HfO₂ (hafnium dioxide) in Pca2₁, (Si_Hf–V_O) defect complex, charge -1, spin 1/2, on the O site with 3 Hf at a mean 2.10 Å, about C1 symmetry, nucleus: O with 1 Si at 1.75 Å and 2 Hf at 2.08 to 2.24 Å, 1.75 Å from the atom with the most spin by r2SCAN on HSE06 geometries (remark: the electron may be partly the host's own) => Voronoi atomic spin population ρ 0.037 electrons